{"compound": "RbTiF4", "space_group": "P4/mbm", "method": "r²SCAN+U", "CBM effective mass [mₑ]": 15.00}
{"compound": "Rb₃UPu₂Se₆", "space_group": "C2/m", "method": "r²SCAN+rVV10", "CBM effective mass [mₑ]": 11.00}
{"compound": "NiNb2O6", "space_group": "P42/mnm", "method": "r²SCAN+U", "CBM effective mass [mₑ]": 2.10}
{"compound": "SrLaON", "space_group": "P4/mmm", "method": "r2SCAN", "CBM effective mass [mₑ]": 0.40}
{"compound": "Zn₃Ga₂Se₆", "space_group": "R3", "method": "r2SCAN", "CBM effective mass [mₑ]": 0.19}
{"compound": "Mg₂B₂O₅", "space_group": "P1̄", "method": "r2SCAN", "CBM effective mass [mₑ]": 0.49}
{"compound": "K₂LaNb₅O₁₅", "space_group": "P4/mbm", "method": "r2SCAN", "CBM effective mass [mₑ]": 1.10}
{"compound": "LuUF₆", "space_group": "Fm3̄m", "method": "r²SCAN+U", "CBM effective mass [mₑ]": 0.63}
{"compound": "C₉H₁₁Cl₃N₆Pt", "space_group": "P2₁/m", "method": "r²SCAN+rVV10", "CBM effective mass [mₑ]": 40.00}
{"compound": "SrMgCr₂O₈", "space_group": "P3̄m1", "method": "r2SCAN", "CBM effective mass [mₑ]": 6.00}
{"compound": "MnSb4Se7", "space_group": "C2/m", "method": "r²SCAN+rVV10", "CBM effective mass [mₑ]": 0.18}
{"compound": "NaHg₂GaF₈", "space_group": "P2/m", "method": "r2SCAN", "CBM effective mass [mₑ]": 0.52}
{"compound": "Eu₆NpO₁₂", "space_group": "R3̄", "method": "r2SCAN", "CBM effective mass [mₑ]": 20.00}
{"compound": "C₁₀H₉N₃O₄", "space_group": "P1̄", "method": "r²SCAN+rVV10", "CBM effective mass [mₑ]": 7.80}
{"compound": "BiSbTeO₆", "space_group": "P3̄1c", "method": "r2SCAN", "CBM effective mass [mₑ]": 0.51}
{"compound": "AgSnO(AsO₄)", "space_group": "C2/c", "method": "r2SCAN", "CBM effective mass [mₑ]": 0.32}
{"compound": "CuHg2GaSe4", "space_group": "I-4", "method": "HSE06 + SOC", "CBM effective mass [mₑ]": 0.06}
{"compound": "SrMo(BO₃)₂", "space_group": "R3̄", "method": "r²SCAN+U", "CBM effective mass [mₑ]": 2.80}
{"compound": "Ra₃AsBr₃", "space_group": "Pm3̄m", "method": "r²SCAN+rVV10", "CBM effective mass [mₑ]": 0.49}
{"compound": "MgZrRhAl", "space_group": "F4̄3m", "method": "r2SCAN", "CBM effective mass [mₑ]": 0.87}
{"compound": "Li₂Dy₂ZrS₆", "space_group": "C2/m", "method": "r2SCAN", "CBM effective mass [mₑ]": 0.61}
{"compound": "La₂WO₆", "space_group": "P2₁/c", "method": "r2SCAN", "CBM effective mass [mₑ]": 2.40}
{"compound": "Cu₂InBSe₄", "space_group": "I4̄", "method": "r2SCAN", "CBM effective mass [mₑ]": 0.13}
{"compound": "BaCl₂·2H₂O", "space_group": "P2₁/c", "method": "r2SCAN", "CBM effective mass [mₑ]": 0.42}